Simulation summary

| compound | system | method | remark | log10 of the forward rate constant in s⁻¹ at 200 °C | log10 of the forward rate constant in s⁻¹ at 300 °C | log10 of the forward rate constant in s⁻¹ at 400 °C |
|---|---|---|---|---|---|---|
| reaction Ru(PhEt)(chd)* → Ru(chd)* + PhEt* on Ru(10-15) | PhEt: ethylbenzene, chd: 1,3-cyclohexadiene | harmonic transition-state theory on r2SCAN+rVV10//rev-vdW-DF2 | the same calculation in rev-vdW-DF2 missed its lab check on barriers; a bond is so stretched that an adsorbate may be little more than its pieces; the barrier may be too low, as DFT didn't follow the whole path | 11.2 | 11.5 | 11.8 |